{"compound": "orthorhombic Sc5Bi2", "space_group": "Cmcm, orthorhombic", "method": "r²SCAN", "Sc 3d PDOS per atom integrated over occupied states": 1.9, "mean energy of the filled scandium 3d states measured from the Fermi level [eV]": -1.29, "Bi 6s PDOS per atom integrated over occupied states": 1.6, "mean energy of the filled bismuth 6s states measured from the Fermi level [eV]": -11.63, "Bi 6p PDOS per atom integrated over occupied states": 4.0, "mean energy of the filled bismuth 6p states measured from the Fermi level [eV]": -3.26}
{"compound": "hexagonal Hf5Ge3N", "space_group": "P63/mcm, hexagonal", "method": "r²SCAN", "N 2p PDOS per atom integrated over occupied states": 4.1, "mean energy of the filled nitrogen 2p states measured from the Fermi level [eV]": -4.90}